SrMg$_5$Bi$_4$ in P$\bar{3}$m1, Lu$_{\mathrm{Sr}}$ center, 1 in every 4 substituted / SCAN+rVV10 / theoretical gap between filled and empty levels 0.000 eV
LaCoC$_2$ in Cc, (010)-oriented surface, 10.8 Å thin film / r2SCAN / mean distance to the nearest neighbour 1.820 Å / distance between the film's outermost nuclei 9.228 Å / shortest distance between two atoms 1.339 Å
Sr2YAgSe4 in P2/m / HSE06 / density 5.231 g/cm³ / mean distance to the nearest neighbour 2.944 Å / lattice constant a 7.325 Å / lattice constant b 4.274 Å / lattice constant c 7.407 Å / β of the conventional cell 109.7 °
BaLaAgS3 in P21/m, neutral La vacancy, 24-atom cell, from the pure elements / PBEsol+D3(BJ) (remark: doubtful: it includes the strain energy of another functional's geometry) / formation energy 8.83 eV
GaAl$_4$PSb$_4$ in Cm, neutral Al$_{\mathrm{Sb}}$ center (next to 3 Al and 1 Ga), 30 atoms per supercell / PBEsol (remark: doubtful) / net spin moment of the cell 0.337 μB / largest spin moment on one atom 0.049 μB
CaPt$_3$PdB in P6/mmm, neutral V$_{\mathrm{B}}$ center, 36-atom simulation cell, with respect to the elemental phases / HSE06 (remark: doubtful: it includes the strain energy of another functional's geometry) / formation energy 1.38 eV
Ga$_4$NPAs$_2$ in I$\bar{4}$2m, Al$_{\mathrm{Ga}}$ center, 1 in every 16 substituted / HSE06 / theoretical widest gap near the Fermi level 1.079 eV / theoretical gap between filled and empty levels 1.079 eV
LaGaSe$_2$ in Pmn2$_1$ / TM / theoretical widest gap near the Fermi level 1.655 eV / theoretical gap between filled and empty levels 1.655 eV